Crystal; System; Functional; Remark; Result
clean α-Al₂O₃(0001) surface; F atom (bonded to Cl, and to Al of the surface) of intact adsorbed ClF3, coverage 0.73 per nm²; r2SCAN ΔSCF on r2SCAN+rVV10 geometries; "not checked against measurements; at best metastable, as a reacted form is lower"; initial-state part of the F 1s shift (relative to F bonded to Cl in gaseous ClF3, 1.71 Å from its heavy neighbour) 0.59 eV
bare amorphous InGaZnO4; F atom (bonded to Xe, and to Ga of the surface) of intact adsorbed XeF2, coverage 0.86 per nm²; r2SCAN ΔSCF on r2SCAN+rVV10 geometries; "not checked against measurements; one small patch, and a learned potential made the glass; at best metastable, as a reacted form is lower"; F 1s XPS shift due to initial-state effects, relative to Xe-bound F in XeF₂ vapor 1.88 eV
a-HfO₂ (6.7 OH/nm²); "F atom (bonded to Cl; one of 2 alike) of intact adsorbed ClF3, coverage 0.84 per nm²"; r2SCAN ΔSCF on r2SCAN+rVV10 geometries; "not checked against measurements; one small patch, and a learned potential made the glass; at best metastable, as a reacted form is lower"; initial-state part of the F 1s shift (relative to F bonded to Cl in gaseous ClF3, 1.61 Å from its heavy neighbour) -3.65 eV
bare RuAl(110); "F atom (bonded to Ta; F-Ta 1.88 Å) of intact adsorbed TaF5, coverage 1.00 per nm²"; r2SCAN ΔSCF on r2SCAN+rVV10 geometries; not checked against measurements; initial-state part of the F 1s shift (relative to F bonded to Ta in gaseous TaF5, 1.84 Å from its heavy neighbour, after adding the adsorbate-free surface's work function) -2.15 eV
dimerized (100) surface of Si₀.₅Ge₀.₅ with (2×1) periodicity and one hydrogen atom adsorbed on each dimer atom; "F atom (in F4S, which has no bond to the surface; bonded to S; F-S 1.69 Å; one of 2 alike) of reacted SF6 (split into F4S (with no bond to the surface) and 2 × F (on Si)), coverage 0.82 per nm²"; r2SCAN ΔSCF on r2SCAN+rVV10 geometries; "not checked against measurements; one random arrangement of the alloy; other products may be lower"; F 1s XPS shift due to initial-state effects, relative to S-bound F in SF₆ vapor -1.76 eV
dried amorphous SiO2, with strained, exposed Si and 1.4 free OH per nm²; F atom (bonded to Xe, and to Si of the surface) of intact adsorbed XeF2, coverage 0.69 per nm²; r2SCAN ΔSCF on r2SCAN+rVV10 geometries; "not checked against measurements; one small patch, and a learned potential made the glass; the surface is metastable, as it has a lower form; at best metastable, as a reacted form is lower"; F 1s XPS shift due to initial-state effects, relative to Xe-bound F in XeF₂ vapor 2.37 eV
β-Si₃N₄(0001) (6.0 NH₂/nm², 6.0 NH/nm²); "F atom (in F5Mo; bonded to Mo; F-Mo 1.91 Å) of the adsorbed product of the step N-H* + MoF6 → N-MoF5* + HF, coverage 0.67 per nm²"; r2SCAN ΔSCF on r2SCAN+rVV10 geometries; "not checked against measurements; the product may have lower forms"; F 1s XPS shift due to initial-state effects, relative to Mo-bound F in MoF₆ vapor -5.20 eV
bare Ru(0001); "F atom (bonded to Ta; F-Ta 1.88 Å) of intact adsorbed TaF5, coverage 0.99 per nm²"; r2SCAN ΔSCF on r2SCAN+rVV10 geometries; not checked against measurements; initial-state part of the F 1s shift (relative to F bonded to Ta in gaseous TaF5, 1.84 Å from its heavy neighbour, after adding the adsorbate-free surface's work function) -1.79 eV
clean Co(0001); "F atom (bonded to Mo; F-Mo 1.83 Å; one of 2 alike) of intact adsorbed MoF6, coverage 1.19 per nm²"; r2SCAN ΔSCF on r2SCAN+rVV10 geometries; "not checked against measurements; at best metastable, as a reacted form is lower"; F 1s XPS shift due to initial-state effects, relative to Mo-bound F in MoF₆ vapor, after adding the work function of the surface without adsorbate -1.28 eV
bare AlN(10-10); "F atom (bonded to W; F-W 1.82 Å; one of 2 alike) of intact adsorbed WF6, coverage 1.08 per nm²"; r2SCAN ΔSCF on r2SCAN+rVV10 geometries; "not checked against measurements; partly dissociated, with a bond stretched by over 18%; at best metastable, as a reacted form is lower"; F 1s XPS shift due to initial-state effects, relative to W-bound F in WF₆ vapor -0.56 eV
Ir(111), with a quarter layer of O in fcc hollows (2×2); "F atom (in a molecule with no bond to the surface; bonded to Cl; F-Cl 1.66 Å) of intact adsorbed ClF3, coverage 0.98 per nm²"; r2SCAN ΔSCF on r2SCAN+rVV10 geometries; "not checked against measurements; partly dissociated, with a bond stretched by over 18%; at best metastable, as a reacted form is lower"; initial-state part of the F 1s shift (relative to F bonded to Cl in gaseous ClF3, 1.71 Å from its heavy neighbour, after adding the adsorbate-free surface's work function) 1.24 eV